r²SCAN+D3(BJ) run on ordered Hf0.75Ti0.25Se2 (space group P2/m) finished: volume = 24.4 Å³/atom
r2SCAN run on Sc5Pt4Sn (space group P4/mmm) finished: density of states within about 0.4 eV of the Fermi level = 0.606 states/eV per atom